According to PET-OMat-S (machine-learned potential), AlHf2N MAX phase (space group P6_3/mmc) has a bulk modulus K of 151 GPa.
At the MACE-MPA-0 (machine-learned potential) level, neutral interstitial Te (Te_i) in tetragonal ordered Cd0.2Zn0.8Te (space group I-4) (pure-element reservoirs, 30-atom supercell) shows a formation energy of 2.24 eV.
According to PBEsol+SOC, an As-on-Te substitution (AsTe) in tetragonal KRb2TeH (space group P4/mmm) (1 out of 8) has a total spin moment ms of the cell of 0.912 Bohr magnetons, a maximum spin magnetic moment on a single atom of 0.283 Bohr magnetons and a magnitude of the largest atomic orbital magnetic moment of 0.014 Bohr magnetons.
At the HSE06 level, the (010) surface of orthorhombic Pb4BaSe5 (space group Immm) (6.2 Å thin film) shows an ionization energy of 4.53 eV.
According to HSE06, a Mg-on-Sb substitution (MgSb) in monoclinic AgBaSbSe3 (space group P2_1/m) (1 out of 4) has a calculated largest Eg near the Fermi energy of 1.580 eV and a calculated energy gap between occupied and unoccupied states of 0.000 eV.
At the rev-vdW-DF2 level, the (0001) surface of hexagonal Ru3Nb (space group P6_3/mmc) (8.7 Å thin film) shows a vacuum work function of 4.86 eV.
At the HISS level, orthorhombic CaSr3Ba2 (space group Amm2) shows a cell volume per atom of 59.6 A^3/atom.
At the r²SCAN level, orthorhombic PdRb2Br2ClI (space group Amm2) shows a bulk modulus K of 11 GPa.
According to HISS, trigonal In3AuRh2Y3 (space group P31m) has a DOS within ~0.4 eV of EF of 0.496 states/eV per atom.
At the HISS level, the (11-20) surface of rhombohedral CaSb (space group R3m) (4.8 Å thin film) shows an ionization energy of 4.18 eV.
At the PBEsol+DMFT level, a neutral Ti vacancy (next to 6 Al, 6 Pd and 2 Ti) in Ti3Pd2Al2 (space group R-3m) (28-atom cell) shows a max. long-lived d moment (PM state) of 0.909 Bohr magnetons and a largest unscreened (instantaneous) d-shell local moment of 1.805 Bohr magnetons.
At the GGA-PBEsol level, orthorhombic TaSr4SbN2O6 (space group Amm2) shows an enthalpy of mixing ΔH_mix from the Cmcm end members Sr2TaNO3 and Sr2SbNO3 of -26.70 meV per atom.